{"compound": "the aqueous reaction NH2OH + SiF(NH2)2(NHSiH3) → SiF(NH2)2(ONH2) + SiH3(NH2)", "system": "undissociated molecules at 1 mol/L in pure water, no explicit solvent", "method": "r2SCAN-D4/SMD//B3LYP-D4", "remark": "checked against only a few measurements", "G(products) − G(reactants) at 25 °C [kJ/mol]": -27.9}
{"compound": "gaseous GeCl4", "system": "name: germanium tetrachloride", "method": "binary-encounter-Bethe (BEB) theory on Hartree-Fock orbitals with an ωB97M-V threshold", "remark": "not checked against measurements", "peak position of the electron-impact ionization cross section [eV]": 71}
{"compound": "β-Si3N4(0001) with 6.0 NH2 and 6.0 NH per nm²", "system": "reaction N-SiH2I* + N → N-SiHI* + NH (hydrogen abstraction by a radical; following N-H* + SiH2I2 → N-SiH2I* + HI; the grafted Si is bonded to one NH of the surface), 1.50 nm² cell", "method": "r2SCAN+rVV10", "remark": "not checked against measurements", "activation energy from the adsorbed state [eV]": 0.36, "energy of the activated complex with the isolated reactants taken as zero [eV]": 0.25, "back-reaction barrier from the surface-bound products [eV]": 0.25, "overall barrier for reaction and desorption, taken as the largest uphill energy difference from any earlier to any later state [eV]": 0.36}
{"compound": "diamond cubic Si", "space_group": "Fd-3m, No. 227", "system": "Cr_i-Al_Si, charge 0, spin 5/2, about C3v symmetry, nucleus: Si with 3 Si at 2.34 to 2.39 Å, 1 Al at 2.48 Å and 1 Cr at 2.73 Å, 2.73 Å from the atom with the most spin, mean of 3 alike", "method": "PBEsol on HSE06 geometries", "site spin magnetisation (Voronoi-cell integration) [electrons]": 0.078}
{"compound": "amorphous In-Ga-Zn oxide (In:Ga:Zn = 2:1:1)", "system": "In atom (bonded to 5 O; 3.38 Å from the defect) at interstitial H (charge -1; as a hydroxyl; nearest metals In at 2.4 Å, In at 2.6 Å, Zn at 2.6 Å, In at 2.6 Å and In at 3.3 Å)", "method": "r²SCAN", "remark": "not checked against measurements; a learned potential made the glass; it may ionize in a larger cell; metals trap two of the electrons, and in HSE06 such forms are almost never as stable as charge +1; without the cell's charged background, about 0.2 eV higher per unit of positive charge; with the core hole its sign may differ", "initial-state contribution to the In 1s binding energy shift from the average over In atoms in the defect-free film [eV]": -0.24, "initial-state ΔBE(In 1s) vs. the same atom without the defect [eV]": -0.13}
{"compound": "substrate-free Hf0.5Zr0.5O2 film with a thickness of 6 cation layers, cut parallel to the (010) plane of the polar Pca21 crystal", "system": "polar axis c, Hf and Zr in alternate planes, with 2 H2O taken up on each face per 27 Å² cell", "method": "PBEsol on r2SCAN+rVV10 geometries", "remark": "the same calculation in r2SCAN+rVV10 missed its lab check", "surface energy (mean of both faces, relative to the crystal and free H2O at 0 K) [J m⁻²]": -0.1, "total-energy change on adsorption per H2O added to the pristine slab (negative if stabilizing) [eV]": -1.616}
{"compound": "monoclinic Hf0.5Zr0.5O2, space group P21/c, doped with lutetium (6.25% of cation sites) and containing 1.56% compensating oxygen vacancies", "system": "clamped to the polar phase's (001) plane at +2% biaxial strain, in its own lowest orientation, one quasi-random Hf15Zr15Lu2O63 cell", "method": "r2SCAN+rVV10", "remark": "not checked against measurements", "orientationally averaged static dielectric constant, clamped cell": 18.1, "ε_zz(0) at fixed strain, z along the film normal, long and twofold axes perpendicular to z": 20.3, "mean optical dielectric constant": 4.65, "lowest principal low-frequency permittivity at constant strain, electronic plus ionic": 15.5, "intermediate principal value of the clamped static dielectric tensor": 18.6, "maximum principal static dielectric constant, strain-clamped": 20.3}
{"compound": "surface Sc vacancy on Sc/Si-terminated ScSi(010) (CrB structure)", "system": "ideal cut, lowest-energy termination", "method": "r²SCAN", "remark": "not checked against measurements; uses lower magnetic states in which it wasn't relaxed", "E_form^eff (T = 300 °C, vs. bulk crystal at exact stoichiometry) [eV]": 0.61}
{"compound": "H2 adsorbed on chlorinated m-HfO2(-111) (2.3 nm⁻² terminal Cl, 6.9 nm⁻² bridging Cl)", "system": "coverage 0.76 per nm², intact", "method": "r2SCAN+rVV10", "deformation energy of the substrate [eV]": 0.00, "adsorbate distortion energy [eV]": 0.00, "E_int between the deformed adsorbate and surface [eV]": -0.06, "nonlocal vdW term of the adsorption energy [eV]": -0.04, "adsorption ΔZPE [eV]": 0.05, "highest normal-mode wavenumber of the adsorbate in the harmonic approximation [cm⁻¹]": 4391}
{"compound": "MgCl2(10-14)", "system": "reaction Mg* + 2 Cl* + H2(g) → Mg vacancy + MgHCl(g) + HCl(g) at a top Mg atom (originally bonded to 5 Cl), 1.56 nm² cell", "method": "HSE06-D3(BJ)//r2SCAN+rVV10", "remark": "r2SCAN+rVV10 missed its lab check on which materials etch", "overall reaction energy, normalised to the number of atoms removed [eV]": 5.26}
{"compound": "reaction AlH2(iPr-amd)* → AlH(iPr-amd)* + H* on Co(0001)", "system": "iPr-amd: N,N'-diisopropylacetamidinate", "method": "harmonic transition-state theory on r2SCAN+rVV10//rev-vdW-DF2", "remark": "the same calculation in rev-vdW-DF2 missed its lab check on barriers; its magnetic state may differ from rev-vdW-DF2's", "200 °C forward rate constant, log10(k/s⁻¹)": 10.8, "300 °C forward rate constant, log10(k/s⁻¹)": 11.1, "400 °C forward rate constant, log10(k/s⁻¹)": 11.3, "common logarithm of the reaction probability per molecule striking the surface from the gas at 300 °C": 0.0}
{"compound": "a-InGaZnO4 (cooling rate 270 K/ps)", "system": "O atom (bonded to 2 In and 2 Zn at 1.94 to 2.20 Å), defect-free, quenched sample 4", "method": "LAK on r2SCAN geometries", "remark": "such values missed their lab check; a learned potential made the glass; the sign means little, as η is near 1", "C_Q(¹⁷O) [MHz]": 2.44}
{"compound": "a-Ga-Zn-O (cation ratio Ga:Zn = 1:5)", "system": "O atom (bonded to 2 Ga and 2 Zn at 1.90 to 2.15 Å), defect-free, quenched sample 1", "method": "r²SCAN", "remark": "such values missed their lab check; a learned potential made the glass; the sign means little, as η is near 1", "C_Q(¹⁷O) [MHz]": -2.75, "electric field gradient asymmetry parameter": 0.99}
{"compound": "TiO2(001) (anatase, hydroxylated, terminal OH at 4.7 nm⁻²)", "system": "F atom (in F5Mo; bonded to Mo, and to Ti of the surface; F-Mo 2.21 Å, F-surface Ti 1.92 Å) of reacted MoF6 (split into F5MoO (with O from the slab, on Ti) and F (on Ti)), coverage 0.78 per nm²", "method": "r2SCAN on r2SCAN+rVV10 geometries", "remark": "the real surface's full reconstruction is left out; other products may be lower", "Bader effective charge of fluorine in the ground state [e]": -0.73, "Bader charge on F in the core-hole state, including the charge of the hole [e]": 0.00, "core-hole-induced increase in the adsorbate's Bader electron count (overestimates CT)": 0.34}
{"compound": "amorphous In-Ga-Zn-O (In:Ga:Zn = 2:1:3)", "system": "O atom (bonded to 1 In and 3 Zn; 3.36 Å from the defect) at an O vacancy (charge +2; the missing O was bonded to 1 In and 2 Zn; nearest metals Zn at 2.2 Å, Zn at 2.3 Å, In at 2.4 Å, Zn at 3.1 Å and In at 3.1 Å)", "method": "r²SCAN", "remark": "such values missed their lab check; a learned potential made the glass", "C_Q(¹⁷O) [MHz]": -1.87, "electric field gradient asymmetry parameter": 0.35}
{"compound": "a-Al2O3 (7.2 OH/nm²)", "system": "Mo(CO)6 adsorbed on a full inhibitor layer of aniline (bound by aniline + OH* → C6H6N* + H2O; 4.5 per nm²), less one molecule per cell,, 1.11 nm² cell", "method": "r2SCAN+rVV10", "remark": "not checked against measurements; one patch of a glass that a learned potential made; the slab has a lower form", "adsorption energy of the intact molecule, negative when bound [eV]": -0.48}